DFT results

Within HSE06 hybrid DFT, tetragonal tribarium silicate in I4/mcm is found to have a ΔE<sub>rxn</sub> for sulfiding with H<sub>2</sub>S of -1.72 eV per H₂S.